{"formula": "tetragonal Cd₃Zn₂S₃Te₂", "sg": "I4̄m2", "xc": "Stillinger-Weber (force field)", "Hill shear modulus [GPa]": 31.30, "aggregate Young's modulus Y (VRH) [GPa]": 80.82, "elastic constant C11 [GPa]": 109.3, "elastic constant C12 [GPa]": 37.63, "elastic constant C13 [GPa]": 48.15, "elastic constant C33 [GPa]": 94.39}
{"formula": "monoclinic WMoS₂Te₂", "sg": "Pm", "case": "free-standing 2D crystal, number of layers: 2", "xc": "DFT (LDA)", "remark": "doubtful", "electron work function [eV]": 6.0}
{"formula": "PtGaAl4", "sg": "I41/amd", "xc": "DFT-PBEsol", "elastic constant C33 [GPa]": 166.7, "elastic constant C44 [GPa]": 70.31, "VRH Poisson's ratio": 0.274, "longitudinal wave velocity of the polycrystalline aggregate [km/s]": 5.496, "transverse wave speed c_T in a polycrystalline solid [km/s]": 3.067, "Debye temperature from elastic constants [K]": 391.4}
{"formula": "trigonal Co₂Ga₂Sn", "sg": "P3̄m1", "case": "V_Ga×, 30-atom supercell", "xc": "OFR2", "remark": "doubtful", "M_tot per cell [μB]": 2.814, "max. atomic spin moment m_s [μB]": 0.464}
{"formula": "(110) cubic CrMnRuSb surface", "sg": "F4̄3m", "case": "4.3 Å thin film", "xc": "PBEsol+SOC", "remark": "doubtful: the cells may be in different spin or electronic states, so their differences needn't come from the stated change", "total magnetic moment per atom [Bohr magnetons per atom]": 2.0}
{"formula": "orthorhombic K₂TaNbO₆", "sg": "Imm2", "xc": "RPA@r2SCAN", "E_form [eV atom⁻¹]": -2.8}
{"formula": "GaAl5N3As3", "sg": "P1", "case": "neutral N vacancy (site 1 of 3), 24-atom cell, from the pure elements", "xc": "PET-OMat-S (machine-learned potential)", "formation energy [eV]": 2.5}
{"formula": "trigonal Ta₃Nb₂C₂N₃", "sg": "P3m1", "case": "C_N× (next to 6 Nb), 40-atom supercell", "xc": "DFT (r2SCAN)", "density of states within about 0.4 eV of the Fermi energy [states/eV per atom]": 0.462}
{"formula": "rhombohedral Sr₃BiO₆", "sg": "R3̄", "case": "Sb_Bi (site 2 of 2), site fraction 1/4", "xc": "SG4", "remark": "doubtful: it includes the strain energy of another functional's geometry", "energy of substitution [eV]": -2.4}
{"formula": "cubic InFeF₃", "sg": "Pm3̄m", "case": "Hg_In, site fraction 1/8", "xc": "PBEsol+DMFT", "largest lasting magnetic moment of any d shell in the paramagnetic regime [μB]": 3.912, "maximum instantaneous local moment of a d shell [μB]": 3.923}
{"formula": "Sr2CoTaO6", "sg": "Fm-3m", "case": "Ir substituting for Co, 1 in 4", "xc": "r2SCAN+rVV10", "M_tot per cell [μB]": 12, "max. atomic spin moment m_s [μB]": 3.019}
{"formula": "CaPd4Al6", "sg": "P-6m2", "case": "neutral Al interstitial, 33-atom cell", "xc": "HISS", "density of states within about 0.4 eV of the Fermi energy [states/eV per atom]": 0.253}
{"formula": "monoclinic BiIn₂SbTe₆", "sg": "Cm", "case": "Cuᵢ×, 30-atom supercell", "xc": "PBEsol+D3(BJ)", "theoretical energy gap between occupied and unoccupied states [eV]": 0.000}
{"formula": "(112̄0) rhombohedral MgHg₃ZnTe₅ surface", "sg": "R3m", "case": "9.1 Å thin film", "xc": "r2SCAN+D3(BJ)", "remark": "doubtful: it includes the strain energy of another functional's geometry", "surface energy [J/m²]": 0.3}
{"formula": "Ca3GaO", "sg": "Pm-3m", "case": "Cd substituting for Ga, 1 in 8", "xc": "DFT-PBEsol", "density of states within about 0.4 eV of the Fermi energy [states/eV per atom]": 0.561}
{"formula": "tetragonal CaHfV₂O₈", "sg": "I4̄m2", "case": "Vac_O× (site 1 of 2), 36-site supercell, all Δμ = 0 relative to the elemental phases", "xc": "optB88-vdW", "remark": "doubtful: it includes the strain energy of another functional's geometry", "formation energy [eV]": 6.0}
{"formula": "rhombohedral CaMg₂Co₉", "sg": "R3̄m", "case": "V_Mg×, 36-site supercell, all Δμ = 0 relative to the elemental phases", "xc": "DFT-PBEsol", "formation energy [eV]": 2.8}
{"formula": "(101̄0) trigonal PdPtSb₂ surface", "sg": "P3̄m1", "case": "7.1 Å thin film", "xc": "r2SCAN+SOC", "remark": "doubtful: it includes the strain energy of another functional's geometry", "surface energy [J/m²]": 0.7}
{"formula": "cubic RhPt₃", "sg": "Pm3̄m", "xc": "DFT (r2SCAN)", "density of states within about 0.2 eV of the Fermi energy [states/eV per atom]": 1.706, "average Fermi velocity [10⁵ m/s]": 3.584}
{"formula": "tetragonal Mn₃Co₄Si", "sg": "I4/mmm", "case": "Ti_Mn (site 1 of 2), site fraction 1/12", "xc": "DFT-PBEsol", "lattice parameter a [Å]": 3.969, "c-axis lattice parameter [Å]": 11.21, "average distance from the impurity site to the 8 nearest atoms [Å]": 2.435, "relative variation of the volume per atom [%]": 0.965}
{"formula": "Sc3GeN2", "sg": "P63/mmc", "xc": "DFT-PBEsol", "density of states within about 0.4 eV of the Fermi energy [states/eV per atom]": 0.224}
{"formula": "tetragonal VRu₄Ge₃", "sg": "I4/mmm", "case": "Vac_Ru×, 32-site supercell, all Δμ = 0 relative to the elemental phases", "xc": "DFT-PBEsol", "formation energy [eV]": 0.9}
{"formula": "zircon-type lutetium orthovanadate", "case": "Ag_V, with 16.7% silver", "xc": "hybrid DFT (HSE06)", "lattice parameter a [Å]": 7.038, "c-axis lattice parameter [Å]": 6.311, "average distance from the impurity site to the 4 nearest atoms [Å]": 1.886, "relative variation of the volume per atom [%]": 1.708}
{"formula": "TiTaMnIr", "case": "slab cut parallel to the (110) plane, thickness t ≈ 9 Å", "xc": "DFT (LDA)", "density of states within about 0.2 eV of the Fermi energy [states/eV per atom]": 0.694}